Cd₅S₂Se₂Te (space group I4̄m2), uniaxial strain ε = -4.5% along [001]; r2SCAN; electron effective mass: 0.11 m0
SnSSe (space group P3m1), +2.4% equibiaxial strain in (0001); rev-vdW-DF2; V/N: 25 Å³ per atom